DFT results

We ran DFT-PBEsol on cubic ordered CdSe0.25S0.75 (P-43m) and found that its mass density is 5.060 g/cc, its mean NN distance is 2.544 Å, its lattice constant a is 5.897 Å, its average nearest-neighbor distance around Se (CN = 4) is 2.615 Å and its average nearest-neighbor distance around S (CN = 4) is 2.533 Å.